Ca3Al2P4 in C2/c
functional: r²SCAN
bulk modulus B_0: 62 GPa

RbScHf2Se6 in P-31m
functional: r²SCAN
bulk modulus B_0: 24 GPa

SiAs (silicon arsenide) in P6_3/mmc
functional: r²SCAN
bulk modulus B_0: 29 GPa

NiMnO3 in R3c
functional: r2SCAN+U
bulk modulus B_0: 213 GPa